[ωB97M-V//r2SCAN+rVV10] amorphous Ta2O5 film surface with an areal OH density of 4.7/nm², inhibitor layer of trimethoxy(propyl)silane (bound by Si(nPr)(OMe)3 + H* → SiC5H13O2* + CH4O), lateral cell area: 1.27 nm² (remark: r2SCAN+rVV10 missed its lab check on layers' densities and losses; one patch of a glass that a learned potential made; the slab has a lower form): saturation coverage (until sites run out or further molecules gain over 0.5 eV less than the first) = 1.6 molecules per nm²
[PBEsol + Boltzmann transport with a constant mean free path] YZnGa [P63/mmc], r2SCAN structure (remark: not checked against measurements): transverse orbital magnetoresistance Δρ/ρ (averaged over three axes, with field times mean free path at 100 T nm) = 2.1 %, transverse orbital magnetoresistance Δρ/ρ (averaged over three axes, with field times mean free path at 1000 T nm) = 56 %, longitudinal orbital magnetoresistance Δρ/ρ (averaged over three axes, with field times mean free path at 100 T nm) = 0.67 %, longitudinal orbital magnetoresistance Δρ/ρ (averaged over three axes, with field times mean free path at 1000 T nm) = 12 %
[r2SCAN+rVV10] antipolar o-Hf0.5Zr0.5O2 (100) film (Pbca, freestanding, 6 cation layers thick), Miller indices referred to a 10.0 × 5.2 × 5.1 Å cell, alternating Hf and Zr planes, under +3% biaxial strain, clean surfaces (remark: not checked against measurements): mean cation Bader charge in cation layer 1 (counted from the surface, mean of both faces) = 2.57 e, mean cation Bader charge in cation layer 2 (counted from the surface, mean of both faces) = 2.66 e, mean cation Bader charge in cation layer 3 (counted from the surface, mean of both faces) = 2.67 e
[transition-state theory on r2SCAN+rVV10] methylated amorphous SiO2 (a model of SiOCH), with 2.8 Si-CH3 and 1.4 OH per nm², carrying the product of O-H* + Ru(C6H6)(chd) → O-Ru(C6H6)(chd·H)*, reaction Ru(C6H6)(chd·H)* + H2 → Ru(chd·H)(H2)* + C6H6 (with further changes of bonds), 1.45 nm² cell, gas at 10 Pa (remark: not checked against measurements; a lower path may exist; one patch of a glass that a learned potential made; other bonds change too; the slab may have a lower form): log10 of the net rate per site in s⁻¹, ignoring competing reactions (150 °C) = -9.3, log10 of the net rate per site in s⁻¹, ignoring competing reactions (250 °C) = -6.7, log10 of the net rate per site in s⁻¹, ignoring competing reactions (350 °C) = -4.9, log10 of the net rate per site in s⁻¹, ignoring competing reactions (450 °C) = -3.6
[r2SCAN+rVV10] one sodium atom on an unsupported, defect-free monolayer of 1T-PtSe2, at the site where it adsorbs: Bader charge of Na = 0.87 e, shortest Na-Se distance = 2.89 Å
[GGA-PBEsol] GaN (wurtzite), Be content 4.17% and Sn content 4.17% of cation sites, zero pressure, one Ga44Be2Sn2N48 SQS (remark: the same calculation in HSE06 missed its lab check): computed band gap (counting any defect levels) = 1.69 eV
[r²SCAN] rock salt AlN with Zn on 8.33% of the cation sites and Hf on 8.33% of the cation sites, stress-free, one quasi-random Al40Zn4Hf4N48 cell (remark: the same calculation in r2SCAN+rVV10 missed its lab check): energy relative to the wurtzite phase = 329.4 meV per formula unit
[RPBE + Boltzmann transport with electron-phonon scattering] B19 WIr [No. 51], short axis b, intermediate axis a, long axis c (remark: the same calculation in r2SCAN missed its lab check): phonon-limited resistivity at 295 K (along a) = 11.9 μΩ cm, phonon-limited resistivity at 295 K (along b) = 11.7 μΩ cm, phonon-limited resistivity at 295 K (along c) = 12.2 μΩ cm, phonon-limited resistivity at 295 K (from the conductivity's mean over directions) = 11.9 μΩ cm, electron mean free path at 295 K, as ρλ over the phonon-limited resistivity = 6.57 nm
[DD-r2SCAN] hexagonal La2O3 [P-3m1], N on O's site next to interstitial H, in its lowest form at each charge (remark: not checked against measurements): lowest principal value of the elastic dipole (positive if it expands the crystal) (charge 0) = 3.8 eV, middle principal value of the elastic dipole (positive if it expands the crystal) (charge 0) = 5.5 eV, highest principal value of the elastic dipole (positive if it expands the crystal) (charge 0) = 5.5 eV
[harmonic transition-state theory on rev-vdW-DF2] reaction NH3* → NH2* + H* on Ru(0001) precovered with 0.6 cymene per nm², 1.59 nm² cell, cymene: p-cymene (remark: this method missed its lab check on clean surfaces' barriers; any barrier to entering the layer is left out): log10 of the reaction probability per collision from the gas (300 °C, if the layer doesn't block it) = -3.6
[r2SCAN+rVV10] one Bi atom on a free-standing 1H-WS2 monolayer with an S tetravacancy, two adjacent sites vacant in both the top and bottom faces, at the site where it adsorbs: Bader charge of Bi = 0.28 e, Hirshfeld moment of Bi = 0.30 μB, net spin moment = 1 μB, shortest Bi-W distance = 2.82 Å
[RPBE//rev-vdW-DF2] CH3CH adsorbed at the Ni-terminated (100) face of δ-Ni2Si, with axes b < a < c (remark: the same calculation in rev-vdW-DF2 missed its lab check): formation energy (against CH4(g) and H2(g)) = 2.23 eV
[LAK on r2SCAN geometries] amorphous oxide with a metal composition of In:Ga:Zn = 1:2:1, Ga atom (neighbours O at 1.79, 1.81 and 1.86 Å; nearest metal Ga at 2.78 Å; 1.91 Å from the defect) at an O vacancy (charge +1; the missing O was bonded to 2 Ga and 1 Zn; nearest metals Ga at 1.9 Å, Zn at 1.9 Å, Ga at 1.9 Å, Ga at 3.1 Å and Ga at 3.3 Å) (remark: not checked against measurements; a learned potential made the glass; the structure isn't a minimum in HSE06; the isotropic part lacks core polarization; this form is never the stable one in HSE06): isotropic ⁶⁹Ga hyperfine coupling = 494 MHz, principal ⁶⁹Ga hyperfine value (smallest in size) = 458 MHz, principal ⁶⁹Ga hyperfine value (middle in size) = 459 MHz, principal ⁶⁹Ga hyperfine value (largest in size) = 566 MHz
[r2SCAN+rVV10] hydroxylated bixbyite In2O3(111) (3.4 bridging OH nm⁻²), reaction O-H* + SiMe3(NMe2) → O-SiMe3* + HNMe2 (first ligand exchange), 1.78 nm² slab cell (remark: this method missed its lab check on barriers; a lower path may exist; the saddle may be that of another motion): activation barrier (from the adsorbed state) = 0.74 eV, transition-state energy (relative to the separated reactants) = -0.22 eV, reverse barrier (from the adsorbed products) = 0.55 eV, overall barrier (largest rise from any state to a later one, desorption included) = 0.74 eV
[LAK on r2SCAN geometries] amorphous InGaZnO4 (cooled at 270 K/ps), O atom (bonded to 3 Ga and 1 Zn; to 2 Ga and 1 Zn without the defect; 2.50 Å from the defect) at an O vacancy holding two H (charge 0; as two H on metals; the missing O was bonded to 2 In and 2 Ga; nearest metals Ga at 1.8 Å, In at 2.1 Å, Ga at 2.4 Å, In at 2.5 Å and In at 3.6 Å) (remark: such values missed their lab check; a learned potential made the glass): quadrupole coupling C_Q of ¹⁷O = 3.54 MHz
[ωB97M-V//ωB97X-D3(BJ)] gas-phase dissociative ionization e⁻ + Rh(EtCp)(cod) → Rh(EtCp)⁺ + cod + 2 e⁻, cod: 1,5-cyclooctadiene (remark: not checked against measurements): thermochemical threshold energy at 0 K = 9.75 eV
[r2SCAN+rVV10] Si(110), with one F on each top Si atom, etch step (*Si)SiF3 + HF(g) → *SiH + SiF4(g) (HF breaking the last Si-Si back bond; once the site has reacted with 2 F2), 1.25 nm² cell (remark: its k-points omit Γ, so the gap may be too wide; may include the relief of strain in an etched pit): highest occupied level of the slab (after the step, with any gaseous product gone, relative to vacuum) = -7.02 eV, lowest unoccupied level of the slab (after the step, with any gaseous product gone, relative to vacuum) = -5.00 eV
[ωB97M-V//ωB97X-D3(BJ)] appearance of Cl⁺ from gaseous TiH2Cl under electron impact (co-products: TiH2 + 2 e⁻) (remark: not checked against measurements): thermochemical threshold energy at 0 K = 17.64 eV
[r2SCAN+rVV10] a-SiOₓ (x = 1.5, Si44O66 model), reaction Si-Si + HF → Si-F + H-Si of one molecule with one Si-Si bond, at one 2.32 Å bond picked as typical, with the attacked Si bonded to 3 O and 1 Si, and the leaving Si to 2 O and 2 Si at angles of 97°, 109° and 130° to the bond, at the transition state (remark: the glass is a bond-switching model; other bonds change too; the highest of 2 saddles; leaves out any barrier to the bond's final parting; a higher saddle may lie on the way): Bader charge of the attacked Si = 2.86 e, Bader charge of the leaving Si = 1.87 e, Bader charge of the molecule's F = -0.76 e, Bader charge of the transferred H = -0.58 e
[r²SCAN] an extra Ni atom in amorphous Ni60Nb40, relaxed from the largest voids, mean over sites (remark: this method missed its lab check; a learned potential made the glass; other atoms move most in some hops; single hops understate the barrier to diffusion): barrier of the easiest single hop = 1.31 eV
[r²SCAN] diamond-cubic Ge, point defect O_Ge, ground-state configuration in each charge state: lowest principal value of the elastic dipole (positive if it expands the crystal) (charge -1, Fermi level at the valence band top) = -12.2 eV, middle principal value of the elastic dipole (positive if it expands the crystal) (charge -1, Fermi level at the valence band top) = -5.0 eV, highest principal value of the elastic dipole (positive if it expands the crystal) (charge -1, Fermi level at the valence band top) = 2.9 eV
[GGA-PBEsol] YIr4B4 [No. 86], at the r2SCAN equilibrium geometry: ballistic conductance per area (across the (001) plane) = 0.371 ×10¹⁵ S/m², ballistic conductance per area (across the (100) plane) = 0.189 ×10¹⁵ S/m², ballistic conductance per area (across the (110) plane) = 0.193 ×10¹⁵ S/m², ballistic conductance per area (across the (101) plane) = 0.345 ×10¹⁵ S/m², ballistic conductance per area (across the (111) plane) = 0.324 ×10¹⁵ S/m²
[GGA-PBEsol] perovskite cell of 4 SrTiO3 units with co-substitution of 1 Sr by La and 1 Ti by Al, most stable candidate in the search, +3% biaxially strained (001) layer with P1 symmetry (remark: not checked against measurements; for one orientation of the dopants): lowest zone-center optical phonon (20-atom cell, no LO-TO splitting) = 44 cm-1, highest zone-center optical phonon (20-atom cell, no LO-TO splitting) = 798 cm-1
[PBEsol with spin–orbit coupling + Landauer transport] Mo segregated at the fcc Ir Σ5 (210)[001] symmetric tilt GB, substitutional at Ir site, 3.03 solute atoms/nm² (remark: the same calculation in r2SCAN missed its lab check on pure metals' clean boundaries; may not be converged): specific resistance added to the clean boundary's = 0.189 fΩ m², specific resistance = 0.685 fΩ m², mean electron reflection probability = 57.3 %, Landauer conductance per area = 0.8358 ×10¹⁵ S/m²